Calculated properties

At the r2SCAN+rVV10 level, SrCaNI (R3m) shows a me* of 0.54 m_0.
According to r2SCAN+rVV10, LiTlSnS2 (C2/m) has a me* of 0.44 m_0.
According to r²SCAN, Na6WO6 (R-3, rhombohedral) has a me* of 1.10 m_0.
At the r²SCAN level, BaHfS3 (P4/mbm, tetragonal) shows a me* of 0.31 m_0.
According to r²SCAN, LaCuZr2N4 (Cmcm, orthorhombic) has a me* of 0.90 m_0.
According to r²SCAN, Fr2NaAsF6 (Fm-3m, cubic) has a me* of 2.00 m_0.
At the r²SCAN level, Ca5PuN4 (C2/m, monoclinic) shows a me* of 3.60 m_0.
According to r2SCAN+rVV10, C22H16N6O10Zn (P-1, triclinic) has a me* of 6.80 m_0.